| compound | space group | case | method | result |
|---|---|---|---|---|
| orthorhombic In2AlAs3 | Cmc2_1 | interstitial hydrogen | the study of a defect in DD-RSH-CAM (with r2SCAN+rVV10's lattice and size correction) | defect's donor level by DD-RSH-CAM, below the conduction-band bottom 0.39 eV; defect's acceptor level by DD-RSH-CAM, above the valence-band top 1.01 eV; defect's deepest level by DD-RSH-CAM, from the nearer band edge 0.39 eV; formation energy of interstitial H⁺ at the valence-band top, from H2 gas, by DD-RSH-CAM 1.04 eV |
| orthorhombic Ga2Ti2Sn2O9 | Pbam | - | r2SCAN meta-GGA | bulk modulus 109 GPa |
| orthorhombic Na2La2Ag(BO3)3 | Amm2 | - | r2SCAN meta-GGA | density 4.66 g/cm³; energy above competing phases 40 meV/atom; cohesive energy 6.03 eV/atom |
| orthorhombic PaSnGe | Cmcm | - | DFT (PBEsol) | bulk modulus 101 GPa |
| rhombohedral Mg10Al3O4(NH)2(CN2)8F | R3m | - | HSE06 hybrid DFT | calculated least direct gap 1.70 eV |
| cubic FeRuIrGe | F-43m | (110)-oriented surface | r2SCAN meta-GGA | work function 4.87 eV |
| monoclinic Mn5O8 | C2/m | ion: Cu, by: interstitial, directions: 1 | a search for hops corrected in HSE06 (with a learned potential, which alone relaxed some or all structures) | migration barrier for interstitial Cu along the easiest path, by HSE06 0.26 eV |
| orthorhombic Rb4TiNb18O49 | Immm | - | r2SCAN meta-GGA | volume 15.2 Å³/atom |
| triclinic Sr10As2Se7 | P-1 | - | r2SCAN meta-GGA | volume 31.9 Å³/atom |
| rhombohedral ReSb5O12(SO4)4 | R3 | - | r2SCAN+rVV10 | volume 12.2 Å³/atom |
| orthorhombic Zr36Ni11BiN12 | Pmm2 | - | r2SCAN meta-GGA | volume 16.4 Å³/atom |
| LaRuAl4Si2 | P4/mmm | - | r2SCAN meta-GGA | formation energy -0.58 eV/atom |
| MnCoSb | P4/nmm | - | r2SCAN meta-GGA | formation energy -0.17 eV/atom |
| Hf9V11Si10 | Pmm2 | - | r2SCAN meta-GGA | density 8.70 g/cm³; energy above competing phases 18 meV/atom; cohesive energy 5.92 eV/atom; states at Fermi level 0.45 per eV per atom |
| monoclinic La2NiGaO6 | P2_1/c | - | r2SCAN+U | density 7.15 g/cm³; energy above competing phases 31 meV/atom |
| rhombohedral CuHf2N3 | R-3m | - | HSE06 hybrid DFT | formation energy -1.33 eV/atom |
| Nd2Zr2O7 | Fd-3m | (110) surface | r2SCAN meta-GGA | surface energy 1.41 J/m2 |
| tetragonal Sr4AuAsS2 | I4/mmm | - | HSE06 hybrid DFT | calculated least direct gap 1.98 eV; calculated band gap with spin-orbit coupling 1.51 eV |
| trigonal K2MgNiSi2O7 | P312 | (10-10)-oriented surface | r2SCAN+U | surface energy 0.75 J/m2 |
| hexagonal RuRhB2 | P-6m2 | - | r2SCAN meta-GGA | volume 10.1 Å³/atom |
| hexagonal CaAlSbTe | P6_3mc | (11-20)-oriented surface | r2SCAN+rVV10 | surface energy 0.57 J/m2 |
| LaSc18Hf5N24 | I4/mmm | - | r2SCAN meta-GGA | magnetic moment 0.00 μB/atom |
| BeGeSb2 | I-42d | (211) surface | r2SCAN+rVV10 | surface energy 0.87 J/m2 |
| monoclinic Na2(NO2)(NO3) | C2 | - | r2SCAN meta-GGA | bulk modulus 23 GPa |